First-principles data

Calculations on the reaction SiH4(g) + Cl* → SiH3* + HCl(g) (exchange with a surface group; the two bonds swap partners) at a surface Ge atom next to Si on Si(001)-(2×1)-Cl surface (2.36 nm² simulation cell) with r²SCAN+rVV10 (remark: other bonds change too; the saddle covers only a later part of the step) yield a Si-Ge distance at the transition state (a bond that the reaction forms) of 2.70 Å, a H-Cl distance at the transition state (a bond that the reaction forms) of 1.90 Å, a Si-H distance at the transition state (a bond that the reaction breaks) of 1.68 Å, a Ge-Cl distance at the transition state (a bond that the reaction breaks) of 3.31 Å and a lower bound on the transition state's imaginary frequency of 452 cm-1.

Calculations on the dissociation step CHCCHCHC(a) → CCHCHC(a) + CH(a) on the Si-terminated C49-TiSi₂(021) slab (bulk cell with a < c < b) with harmonic transition-state theory on rev-vdW-DF2 (remark: this method missed its lab check on barriers; the barrier may be too low, as DFT didn't follow the whole path) yield a log10 of the forward rate constant in s⁻¹ (200 °C) of -3.3, a log10 of the forward rate constant in s⁻¹ (300 °C) of -0.4, a log10 of the forward rate constant in s⁻¹ (400 °C) of 1.7 and a log10 of the backward rate constant in s⁻¹ (300 °C, per site at unit coverages) of -2.1.

With one-shot HSE06 on r²SCAN+rVV10 orbitals and geometries, we obtain for a (110) slab in vacuum with 3 cation layers cleaved from bulk α-PbO₂-type SnO₂ (space group Pbcn) (indices in the a, b, c = 4.7, 5.7, 5.2 Å setting, adsorbate-free) (remark: not checked against measurements; a one-shot gap may be too wide; the k-mesh can miss a band edge) an electron affinity (mean of both faces) of 5.54 eV and a calculated band gap (counting any surface states) of 2.8 eV.

With r²SCAN+rVV10, we obtain for a free-standing (111) film of 5 cation layers cut from polar orthorhombic (Pca21) Hf0.5Zr0.5O2 (polar axis c, Hf and Zr in alternate planes, 1×2 cell, with 3 × (F⁻ added on the positive face and O replaced by F on the negative face) per 91 Å² cell) (remark: not checked against measurements) a mean bond length of O bound to 4 cations (at the polarization's negative face) of 2.18 Å and a mean Bader charge of O bound to 4 cations (at the polarization's negative face) of -1.34 e.